Calculated properties

| Formula | Space group | Method | Result |
|---|---|---|---|
| TlRe3Se4Cl2 | P-1, no. 2 | r²SCAN+rVV10 | rms displacement at 298 K (Tl, a) 0.169 Å; rms displacement at 298 K (Tl, b) 0.191 Å; rms displacement at 298 K (Tl, c) 0.214 Å; rms displacement at 298 K (Re, a) 0.075 Å; rms displacement at 298 K (Re, b) 0.084 Å; rms displacement at 298 K (Re, c) 0.085 Å |
| Sr5Ta4O15 | P-3c1, no. 165 | DFT (r2SCAN) | rms displacement at 298 K (Sr, c) 0.088 Å; rms displacement at 298 K (Sr, perpendicular to c) 0.083 Å; rms displacement at 298 K (Ta, c) 0.055 Å; rms displacement at 298 K (Ta, perpendicular to c) 0.056 Å; rms displacement at 298 K (O, c) 0.093 Å; rms displacement at 298 K (O, perpendicular to c) 0.089 Å |
| SrAg2 | Imma, no. 74 | DFT (r2SCAN) | rms displacement at 298 K (Sr, a) 0.122 Å; rms displacement at 298 K (Sr, b) 0.109 Å; rms displacement at 298 K (Sr, c) 0.116 Å; rms displacement at 298 K (Ag, a) 0.114 Å; rms displacement at 298 K (Ag, b) 0.142 Å; rms displacement at 298 K (Ag, c) 0.117 Å |
| SrLaCuGaO5 | Cm, no. 8 | DFT (r2SCAN) | rms displacement at 298 K (Sr, a) 0.083 Å; rms displacement at 298 K (Sr, b) 0.075 Å; rms displacement at 298 K (Sr, c) 0.083 Å; rms displacement at 298 K (La, a) 0.079 Å; rms displacement at 298 K (La, b) 0.073 Å; rms displacement at 298 K (La, c) 0.081 Å |
| MgMnSiO5 | P-1, no. 2 | r²SCAN+U | rms displacement at 298 K (Si, a) 0.057 Å; rms displacement at 298 K (Si, b) 0.056 Å; rms displacement at 298 K (Si, c) 0.060 Å; rms displacement at 298 K (O, a) 0.071 Å; rms displacement at 298 K (O, b) 0.073 Å; rms displacement at 298 K (O, c) 0.076 Å |
| CBTSe | Ama2, no. 40 | r²SCAN+rVV10 | rms displacement at 298 K (Sn, a) 0.099 Å; rms displacement at 298 K (Sn, b) 0.112 Å; rms displacement at 298 K (Sn, c) 0.099 Å; rms displacement at 298 K (Se, a) 0.103 Å; rms displacement at 298 K (Se, b) 0.114 Å; rms displacement at 298 K (Se, c) 0.106 Å |
| FeCo6Al5 | Cmmm, no. 65 | DFT (r2SCAN) | rms displacement at 298 K (Al, a) 0.063 Å; rms displacement at 298 K (Al, b) 0.064 Å; rms displacement at 298 K (Al, c) 0.062 Å |
| Rb2O2H2SeCl4 | Cmc21, no. 36 | DFT (r2SCAN) | rms displacement at 298 K (Rb, a) 0.192 Å; rms displacement at 298 K (Rb, b) 0.180 Å; rms displacement at 298 K (Rb, c) 0.174 Å; rms displacement at 298 K (O, a) 0.209 Å; rms displacement at 298 K (O, b) 0.197 Å; rms displacement at 298 K (O, c) 0.169 Å |